Computed values

Crystal	Symmetry	Method	Remark	Formation energy from the elements [eV/atom]
Fe8Pt6CoPd	P-1	r²SCAN+rVV10	doubtful: it includes the strain energy of another functional's geometry	-0.27
Ti<sub>3</sub>GaO<sub>6</sub>	R3	r2SCAN	-	-2.88